First-principles data

DFT-r2SCAN run on diffusion of the Si vacancy along the coincidence interface of tetragonal MoSi2(110) with β-Si3N4(0001), 3:1 surface unit cells, twist angle 29.9°, in-plane strain in Si₃N₄ of 3.1% and 2.8% (remark: this method missed its lab check; an idealized interface) finished: segregation energy from the same defect in bulk MoSi2 (negative if bound) = -0.27 eV
DFT-HSE06 run on diamond cubic silicon, In-Co pair (In_Si–Coᵢ), charge 0, spin 1, about C3v symmetry, nucleus: Si with 4 Si at 2.34 to 2.37 Å, 4.53 Å from the atom with the most spin, mean of 6 alike (remark: the isotropic part lacks core polarization) finished: principal ²⁹Si hyperfine value (smallest in size) = -3.88 MHz, principal ²⁹Si hyperfine value (middle in size) = -4.09 MHz, principal ²⁹Si hyperfine value (largest in size) = -5.30 MHz
PBE0-D3(BJ)/SMD//B3LYP-D4 with no outer waters and a literature proton hydration energy run on acid dissociation [Ce(C₂O₄)(H₂O)₆]²⁺ ⇌ [Ce(C₂O₄)(OH)(H₂O)₅]⁺ + H⁺ in water, ligand, in any protonation state: oxalate (remark: the same calculation in ωB97M-V/SMD missed its lab check; the method's mean absolute error on like measurements is 4.1 log units) finished: pKa at 25 °C = -1.2
DFT-HSE06 run on O vacancy near the o-HfO₂(100)/a-SiO₂ interface, 3.0 Å into the orthorhombic HfO2 from interface 1, total charge 0, reaction: among the atoms of the O vacancy + H2, a step that breaks Hf-H and forms Hf-H and Hf-H (remark: one path at one site in one model; a more direct path may be much lower; a doubtful saddle; no saddle lies above both ends; not checked against measurements) finished: energy of the transition state relative to the neutral site alone and H2 in the gas = -0.40 eV
r²SCAN-D4//ωB97X-D3(BJ) run on gaseous MnCp(CO)(CNMe), name: carbonyl(cyclopentadienyl)(methyl isocyanide)manganese (remark: not checked against measurements; a ground state's spin is unsure; this method's vertical and adiabatic electronic energies are in an impossible order, so at least one is poor) finished: vertical ionization energy = 6.25 eV, adiabatic ionization energy = 6.63 eV
r²SCAN with semicore states run on non-crystalline In–Ga–Zn oxide with [In]:[Ga]:[Zn] = 1:1:4, Zn atom (bonded to 4 O at 1.91 to 2.14 Å), quenched structure 6, no defects (remark: such values missed their lab check; a learned potential made the glass) finished: quadrupole coupling C_Q of ⁶⁷Zn = -22.1 MHz
DFT (LDA) run on rock-salt MgO with 1 Al and 1 Li on Mg sites in a 16-formula-unit supercell, most stable configuration found, fully relaxed, I4/mmm symmetry, pseudocubic a ≤ b ≤ c (remark: the same calculation in PBEsol on the r2SCAN+rVV10 structure missed its lab check) finished: optical permittivity along a = 3.11, optical permittivity along b = 3.11, optical permittivity along c = 3.11
DD-r²SCAN run on alpha-quartz SiO2 in P3221, As on Si's site next to C on O's site, net spin 1 μB at charge 0 and 0 μB at charge -1 (remark: it has rearranged away from the named sites; such barriers missed their lab check, and real ones can be far lower) finished: classical capture barrier from the configuration-coordinate curves (electron capture at charge 0) = 0.95 eV, Marcus capture barrier (electron capture at charge 0) = 0.93 eV
PBEsol on r²SCAN+rVV10 geometries run on Ru/o-HfO₂/Ru stack in short circuit ((111)-oriented Pca2_1 film, (0001)-oriented metal), 6 cation planes thick, hcp Ru strained to fit the film, abrupt single-domain model, polarization counted from cubic fluorite, with 1/2 O removed for each outermost cation at its top interface, polarized toward the top interface (remark: not checked against measurements) finished: out-of-plane electric field in the film (negative if it opposes the polarization) = -1.0 MV/cm
r²SCAN+rVV10 run on isolated slab with 6 metal-atom layers built from bulk ferroelectric Pca21 HfO₂ in the (111) orientation, polar axis c, OH⁻ and H⁺ added on the positive and negative faces (1 × each), co-doped 2 La for Hf and 1 O vacancy per 45 Å² cell, dopants in the middle layers (remark: not checked against measurements; sensitive to the arrangement of H; the k-mesh can miss a band edge) finished: ionisation energy (polarization's positive face) = 6.52 eV, ionisation energy (polarization's negative face) = 5.99 eV, electron affinity (polarization's positive face) = 2.42 eV, electron affinity (polarization's negative face) = 1.89 eV, computed band gap (counting any surface states) = 4.10 eV
scalar-relativistic CCSD(T) run on an isolated pair of neutral Hf and Tl atoms, lowest electronic state found, relative to the separate atoms (remark: not checked against measurements) finished: interaction energy (0.9 Å apart) = 526.9 eV, interaction energy (1 Å apart) = 326.4 eV, interaction energy (1.1 Å apart) = 208.0 eV
HSE06 on r²SCAN geometries run on amorphous In-Ga-O with In:Ga = 2:1, O atom (of a hydroxyl; neighbours Ga at 2.18 Å (which has 6 O), In at 2.22 Å (5 O), In at 2.45 Å (6 O); H at 0.967 Å; 0.97 Å from the defect) at an O vacancy holding two H (charge +2; as one H on metal and a hydroxyl; the missing O was bonded to 2 In and 1 Ga; nearest metals Ga at 1.9 Å, In at 2.2 Å, In at 2.2 Å, In at 3.4 Å and In at 3.7 Å) (remark: such values missed their lab check; a learned potential made the glass) finished: quadrupole coupling C_Q of ¹⁷O = -6.47 MHz, field-gradient asymmetry η = 0.52
LAK on r²SCAN geometries run on non-crystalline In–Ga–Zn oxide with [In]:[Ga]:[Zn] = 5:1:3, O atom (bonded to 1 In, 1 Ga and 1 Zn; 2.70 Å from the defect) at an O vacancy holding one H (charge -1; as H on metal; the missing O was bonded to 4 In; nearest metals In at 1.7 Å, In at 1.8 Å, In at 2.2 Å, In at 2.4 Å and Zn at 3.2 Å) (remark: such values missed their lab check; a learned potential made the glass; it may ionize in a larger cell; metals trap two of the electrons, and in HSE06 such forms are almost never as stable as charge +1) finished: quadrupole coupling C_Q of ¹⁷O = 4.34 MHz
PBE0-D3(BJ)/SMD//B3LYP-D4 run on Si-Br cleavage reaction between the OH⁻ anion and halogen-etched silicon in aqueous media (cluster model: Si(SiH₃)₃-Br), +1 explicit H2O, [etchant] = 1 M, direct attack, no adduct formed (remark: this method missed its lab check; with so few waters the separated reactants lie too high, so the etchant seems too reactive) finished: Gibbs energy of the reactant complex relative to the separated reactants (25 °C) = 33.8 kJ/mol, Gibbs energy of the product complex relative to the separated reactants (25 °C) = -111.2 kJ/mol
PBEsol on HSE06 geometries run on zinc-blende SiGe in F-43m, interstitial vanadium (V, which isn't a vacancy), an ordered alloy, charge +1, spin 2, about Td symmetry, nucleus: Ge with 4 Si at 2.38 to 2.40 Å, 4.89 Å from the atom with the most spin, mean of 4 alike (remark: the ground state is unsure; not a gapped ground state in this method) finished: net spin on the atom (in its Voronoi cell) = 0.022 electrons
r²SCAN ΔSCF on r²SCAN+rVV10 geometries run on bare m-ZrO₂(-111) surface, Ti atom (in I3Ti; bonded to 3 I, and to 2 O of the surface) of reacted TiI4 (split into I3Ti (on O and Zr) and I (on Zr)), at a coverage of 0.75/nm² (remark: not checked against measurements; other products may be lower; less sure, as electrons probably drifted into a level that the hole pulls down; less sure for a transition metal in a compound) finished: core-level Ti 2p3/2 binding-energy shift (relative to Ti bonded to 4 I in gaseous titanium tetraiodide) = -1.04 eV, final-state (screening) part of the Ti 2p3/2 shift (relative to Ti bonded to 4 I in gaseous titanium tetraiodide) = -0.81 eV
transition-state theory on r²SCAN+rVV10 run on a single Al adatom on Ru(0001) under 1.5% of biaxial compression (remark: not checked against measurements; the program warned about an electronic state) finished: rate per path of hopping in the easiest direction (25 °C) = 5e+09 s⁻¹, rate per path of hopping in the easiest direction (100 °C) = 1.9e+10 s⁻¹, rate per path of hopping in the easiest direction (250 °C) = 8.5e+10 s⁻¹
DFT-HSE06 run on alpha-alumina in R-3c, Mg-Zn pair (MgAl–ZnAl), charge -1, spin 1/2, about C1 symmetry, nucleus: Mg with 6 O at 1.93 to 2.09 Å, part of the defect, 1.98 Å from the atom with the most spin (remark: HSE06, which gave the structure, may spread the hole too far) finished: net spin on the atom (in its Voronoi cell) = -0.001 electrons, net s spin on the atom (in its PAW sphere) = -0.001 electrons
PBEsol on HSE06 geometries run on HZO (HfZrO₄) in Pc, F-Ta pair (FO–TaHf), polar orthorhombic phase, Hf and Zr in alternate (001) planes, charge -1, spin 1/2, on the O site with 2 Hf and 2 Zr at a mean 2.19 Å, about C1 symmetry, nucleus: Ta with 6 O at 1.99 to 2.42 Å and 1 Zr at 2.91 Å, part of the defect and with the most spin (remark: transition-metal guests' couplings missed their lab check; this charge is never the stable one; much of the isotropic part may be the PAW potential's error; the PAW potential made test molecules' isotropic parts too large; the orbital term is left out, and may be large; the isotropic part lacks core polarization) finished: isotropic ¹⁸¹Ta hyperfine coupling a = -55.3 MHz
HSE06 ΔSCF on r²SCAN+rVV10 geometries run on hydroxylated monoclinic HfO2(-111), with 2.3 terminal OH, 2.3 bridging OH and 2.3 H2O per nm², O atom (in C5HF6O2; bonded to C, and to Hf of the surface) of reacted hexafluoroacetylacetone (enol) (split into C5HF6O2 (on Hf) and H (on O)), coverage 0.76 per nm² (remark: not checked against measurements; other products may be lower) finished: core-level O 1s binding-energy shift (relative to O bonded to C in gaseous Hhfac) = -2.00 eV
ωB97X-D3(BJ) run on the transition state of the gas-phase ligand exchange InF3 + Si(CH3)3(N(CH3)2) → In(N(CH3)2)F2 + SiF(CH3)3, singlet path finished: magnitude of the imaginary frequency = 102 cm-1, total Hirshfeld charge on the first reactant's atoms = -0.12 e
DFT-PBEsol run on P impurity at the Σ17 (410)/[001] symmetric tilt boundary of fcc Cu, solute coverage 1.26 atoms/nm² (remark: the same calculation in r2SCAN missed its lab check) finished: segregation energy from its most stable site in bulk Cu (negative if bound) (most stable site) = -0.72 eV
DFT-PBEsol run on Au_6 cluster supported on a MoTe₂ monolayer, putative global minimum, unreacted with the surface (remark: the same calculation in r2SCAN+rVV10 missed its lab check; the program warned about an electronic state) finished: energy to detach one atom as an isolated adatom = 1.85 eV
RPBE + harmonic transition-state theory on rescaled rev-vdW-DF2 geometries and vibrations run on outward diffusion of F at the Si/Ti-terminated TiSi(210) surface, axes b < c < a, 1.0 F atoms/nm², from its most stable site up to 2.15 Å deep to that on the surface (remark: not checked against measurements; a host atom moved far off its site) finished: log10 of the rate constant in s⁻¹ (200 °C) = 8.7, log10 of the rate constant in s⁻¹ (300 °C) = 9.4, log10 of the rate constant in s⁻¹ (400 °C) = 9.9